Simulation summary

Compound, Case, Method, Remark, Result
Cu(111) (clean surface), "reaction Hf(MeCp)2Me2 → Hf(MeCp)Me2* + MeCp* (Hf(MeCp)2Me2 = dimethylbis(methylcyclopentadienyl)hafnium), 10 Pa gas pressure, 1.48 nm² cell", transition-state theory on rev-vdW-DF2//r2SCAN+rVV10, this method missed its lab check on sticking probabilities; the saddle may be that of another motion; with estimated vibrations, log10 of the rate constant of the reaction from the adsorbed state in s⁻¹ (250 °C) -2.9
a-SiO2 with a surface OH coverage of 4.1 per nm², "reaction O-H* + HfCp(NMe2)3 → O-Hf(C5H5)(NMe2)2* + HNMe2 (HfCp(NMe2)3 = (cyclopentadienyl)tris(dimethylamido)hafnium) at a full inhibitor layer of CF3COOH (bound by CF3COOH + OH* → C2O2F3* + H2O; 3.4 per nm²), less one molecule per cell,, 10 Pa gas pressure, 1.45 nm² cell", transition-state theory on ωB97M-V//r2SCAN+rVV10, not checked against measurements; one patch of a glass that a learned potential made; the slab has a lower form; with estimated vibrations, log10 of the rate constant of the reaction from the adsorbed state in s⁻¹ (250 °C) 11.7; log10 of the reverse rate constant in s⁻¹ (250 °C) 9.5; log10 of the reaction probability per collision (250 °C) -0.3